Simulation summary

Within DFT-LDA, MgCdZn2Te2S2 [P2] is found to have a m_e* of 0.12 m₀.
S1 Se2 Sn4 Te1 [R3m, #160] was studied in HSE06 hybrid DFT, where its m_e* equals 0.19 m₀.
Within r2SCAN meta-GGA, rubidium lithium magnesium oxide (RbLiMgO2) [C2/m, #12] is found to have a m_e* of 0.42 m₀.
Within DFT (PBEsol), Ge3 O1 Se5 [P1, #1] is found to have a m_e* of 0.62 m₀.